Simulation summary

r²SCAN gives zirconium(IV) sulfide (I41/amd) a total energy with respect to the P42/nmc structure of -128.9 meV atom⁻¹. Experimentally, Ga0.75Al0.25N (alloy, amorphous) has an optical gap of 4.1 eV (film, from transmission cutoff near 300 nm, UV-visible transmission). HSE06@PBE gives ordered Ga0.75Al0.25N (P-43m) (biaxially strained by +1.6% in the (001) plane, cell otherwise fixed) a calculated bandgap energy of 3.3 eV. r²SCAN predicts that matlockite-type SrFCl (P4/nmm) has a hole effective mass (harmonic mean over directions) of 1.562 m_e. PBEsol predicts that hcp scandium (P63/mmc) (under 6 GPa pressure) has a N(E) within ~0.2 eV of EF of 1.739 states/eV per atom and an average band velocity magnitude at EF of 2.742 10⁵ m/s. B3LYP gives ordered Sn0.125Ge0.125Si0.75 (P-42m) (under 6 GPa pressure) a calculated direct gap Eg,dir of 1.265 eV. HSE06 gives copper(II) stannate (R-3) (remark: not the ground state) a magnetization M of 0.0 μ_B/atom. LDA gives Al1 Ga1 N1 P1 (P3m1) a frequency of the lowest Γ-point optical mode (negative values denote imaginary frequencies) of 112.0 cm^-1. LDA predicts that hexagonal dilithium peroxide (P63/mmc) has an average electron effective mass of 0.92 m_e. PBE predicts that Li2 Nb1 Se6 Ta1 (R3) has a calculated bandgap energy of 0.4 eV. PBE predicts that Ba3 Nb2 O9 Sr1 (P-3m1) (ε_biax = +1.5% in the (0001) plane) has an elastic strain energy of 3.807 meV atom⁻¹ and an average in-plane normal stress (+ tensile, − compressive) of 2.609 GPa. LDA gives CdO (Fm-3m) (remark: doubtful) a N(E) within ~0.4 eV of EF of 0.050 states/eV per atom. optB88-vdW gives Ni3 Pd2 Pt1 Si3 (Pm) a calculated bandgap energy of 0.0 eV. PBE+D3(BJ) predicts that tantalum(IV) telluride (P63/mmc) (remark: without LO-TO splitting) has a maximum zone-center phonon frequency (no LO-TO splitting) of 218 cm^-1. PBEsol gives VW2NbC4 (Pmm2) (at 5 GPa) a N(E) within ~0.2 eV of EF of 0.647 states/eV per atom. GFN1-xTB (tight binding) gives h-BN (P63/mmc) (+1.6% uniaxial strain along [1-100], other dimensions held) an average electron effective mass of 0.72 m_e. PBEsol predicts that B1 Pd4 Y1 (P6/mmm) has a N(E) within ~0.4 eV of EF of 0.328 states/eV per atom. LDA gives a sheet of VSnSe4 a N(E) within ~0.2 eV of EF of 0.405 states/eV per atom. PBEsol gives O6 Sr2 Ti1 Zr1 (P4/mcc) a relative energy E_rel (reference: I4/m ordering) of 12.57 meV atom⁻¹. When SnS2 (P-3m1) is measured, the band gap is 2.21 eV (single crystal, grown by chemical vapor transport). HSE06@PBE gives SnS2 (I-42d) (-4.5% biaxial strain in the (100) plane) a calculated bandgap energy of 2.4 eV. PBE predicts that Ag4 Al1 O6 V1 (F222) (+3% strain along the [010] axis, no transverse cell relaxation) has an elastic strain energy of 2.613 meV atom⁻¹ and a uniaxial normal stress (compression negative) of 2.519 GPa. PET-OMat-S (machine-learned potential) gives Co1 Cu5 Ni4 (P-6m2) a mean atomic volume of 11 Å³ per atom. MACE-MPA-0 (machine-learned potential) predicts that Fe1 Ir1 Ni2 (Pmm2) (+1.5% strain along the [010] axis, no transverse cell relaxation) has an elastic strain energy of 2.810 meV atom⁻¹ and a uniaxial normal stress (compression negative) of 4.826 GPa. LDA gives ordered Si0.5Ge0.25Sn0.25 (P-4m2) (ε_biax = +2% in the (001) plane) (remark: without LO-TO splitting) a maximum zone-center phonon frequency (no LO-TO splitting) of 367 cm^-1. PBE gives Bi2 Ni1 Ru1 (P-3m1) a mean atomic volume of 21 Å³ per atom.